Simulation summary

HfTa₉O₂₅ (space group P1̄) was studied in HSE, where its calculated E_gap equals 2.01 eV.

Si₃O₃N₂ (space group Cc) was studied in HSE, where its calculated E_gap equals 6.58 eV.

Ga₅Al₃GeO₁₄ (space group C2/m) was studied in DD-r2SCANH with spin-orbit coupling, where its calculated E_gap equals 6.34 eV.

Mo₂MnC₂ (space group Cmcm) was studied in r²SCAN, where its calculated E_gap equals 0.00 eV.

Within r2SCAN+U, Cs₇Mo₃O₁₃ (space group P1̄) is found to have a calculated E_gap of 1.86 eV.

Within HSE, DyIn₃O₆ (space group Pcca) (remark: 4f levels left out) is found to have a calculated E_gap of 3.12 eV.

Rb₂PbTi₂O₆ (space group I4/mmm) was studied in r²SCAN, where its calculated E_gap equals 2.19 eV.

CaBe₂Te₂ (space group R3̄m) was studied in HSE, where its calculated E_gap equals 0.00 eV.

Ba₁₂LaLu₂₂AgO₄₈ (space group Pm) was studied in r²SCAN, where its calculated E_gap equals 0.66 eV.

NbVO5 (space group Pnma) was studied in HSE, where its calculated E_gap equals 3.90 eV.

Within GGA-PBEsol, Mg₂Cu₃Be (space group P6₃/mmc) is found to have a calculated E_gap of 0.00 eV.

Within HSE, 2H-cuprous aluminate is found to have a calculated E_gap of 3.50 eV.

Experimentally, TaSe2 (phase not stated) has a band gap of 0 eV (a metal, no gap). 1T-tantalum diselenide was studied in r2SCAN+D4, where its calculated E_gap equals 0.00 eV.

Within HSE, Mg₇TiO₉ (space group P312) is found to have a calculated E_gap of 4.99 eV.

Within DD-r2SCANH with spin-orbit coupling, BaAc₂Al₂TiO₉ (space group P3m1) is found to have a calculated E_gap of 5.20 eV.

When Na2MoO4 (Fd-3m) is measured, the optical gap is 4.57 eV (absorption edge from [F(R)hv]^2 plot, UV-Vis diffuse reflectance). alpha-sodium molybdate was studied in HSE, where its calculated E_gap equals 5.98 eV.